DFT results

Formula; Space group; Case; Method; Remark; E_surf [J m-2]
Sc2PdCu2(100); No. 139; 9.9 Å film; r2SCAN+SOC; doubtful: it includes the strain energy of another functional's geometry; 1.8
matlockite-type yttrium oxychloride(100); -; 9.7 Å film; MACE-MPA-0 (machine-learned potential); -; 0.7
Y6Bi5Te(010); No. 12; 13.2 Å film; DFT-PBEsol; -; 1.1
TiRuPtAl(110); No. 99; 4.4 Å film; DFT-r2SCAN; -; 1.8
Ta2WCu(110); No. 123; 11.5 Å film; HSE03; doubtful: it includes the strain energy of another functional's geometry; 2.6
Ga2SnBi2(101); No. 139; 11.2 Å film; PBEsol+D3; doubtful: it includes the strain energy of another functional's geometry; 0.7
CuIn2Se3Cl(010); No. 8; 4.1 Å film; r2SCAN+D3(BJ)-ATM; doubtful: it includes the strain energy of another functional's geometry; 0.4
Sc2Te3 (scandium(III) telluride); No. 148; (11-20) slab, 10.6 Å film; vdW-DF3-opt1; doubtful: it includes the strain energy of another functional's geometry; 0.7
Pt2PdNi4; R3m; (11-20) surface, 4.0 Å film; DFT-r2SCAN; -; 2.1
InSn2Te4; I-42d; (110) surface, 11.1 Å film; MS-PBEl; doubtful: it includes the strain energy of another functional's geometry; 0.1
LuPtP(11-20); No. 187; 4.1 Å film; HSE12s+SOC; doubtful: it includes the strain energy of another functional's geometry; 1.6
Ca2CdSb2(100); No. 62; 10.7 Å film; HSE03; doubtful: it includes the strain energy of another functional's geometry; 0.4
LaRhGe2(001); No. 63; 4.3 Å film; PET-MAD-S 1.6 (machine-learned potential); -; 1.1
LaSnO; P4/nmm; (100) surface, 10.1 Å film; MS-PBEl; doubtful: it includes the strain energy of another functional's geometry; 0.6
TiNbSi4(001); No. 12; 14.3 Å film; r2SCAN+D3(BJ); -; 2.0
BaNi2Ge(11-20); No. 166; 4.1 Å film; DFT-HSE06; doubtful: it includes the strain energy of another functional's geometry; 1.0